orthorhombic KCaSbO<sub>4</sub> (No. 60) / DFT-r2SCAN / magnetization M 0.00 μB per atom
hexagonal ErV<sub>17</sub>B<sub>36</sub> (No. 191) / DFT-r2SCAN (remark: 4f moments left out) / magnetization M 0.00 μB per atom
monoclinic KCr<sub>15</sub>S<sub>24</sub> (No. 3) / DFT-r2SCAN (remark: the magnetic order is undecided) / magnetization M 0.93 μB per atom
PbCu2TiS4 (P3121) / DFT-HSE06 / magnetization M 0.00 μB per atom
orthorhombic Li<sub>2</sub>CdSi<sub>2</sub>Te<sub>2</sub>Se<sub>4</sub> (No. 43) / r²SCANh / magnetization M 0.00 μB per atom
triclinic Be<sub>2</sub>V<sub>2</sub>O<sub>7</sub> (No. 2) / r²SCAN+rVV10 / magnetization M 0.00 μB per atom
triclinic BaGd<sub>12</sub>Cu<sub>3</sub>O<sub>23</sub>F (No. 1) / DFT-HSE06 (remark: the magnetic order is undecided) / magnetization M 0.00 μB per atom
hexagonal Ba<sub>2</sub>ZrNbO<sub>6</sub> (No. 187) / DFT-r2SCAN / magnetization M 0.00 μB per atom